First-principles data

Ca₂TiNbO₆ (P2₁/c, no. 14), start: PBEsol by G0W0@PBEsol => G_0W_0(PBEsol) QP spectral weight Z at the Fermi energy 0.58, quasiparticle band narrowing at the Fermi energy (G₀W₀ on top of PBEsol) 10 %, occupied bandwidth from G₀W₀ on top of PBEsol 0.52 eV